First-principles data

## FeRu2HfC (P4/mmm)
HSE results
remark: doubtful: a missing or small moment may come from starting with too little spin, or none
density of states within about 0.4 eV of the Fermi level: 0.245 states/eV per atom

## Tl2PdF6 (P-3m1), Pb atom occupying a Tl lattice site (Pb_Tl), 1/6 substitution
HSE results
remark: doubtful: the result may have an error that comes from the set-up or the analysis
mean distance from the doped site to its 12 nearest neighbours: 2.869 Å

## ZrNbMoN3 (P-3m1), Ti substituting for Mo, 1 in 8
r2SCAN+D3(BJ) results
substitution energy: -3.78 eV

## MoTaN2 (P-6m2), (11-20) facet, film 4.3 angstroms in thickness
HSE results
work function: 3.67 eV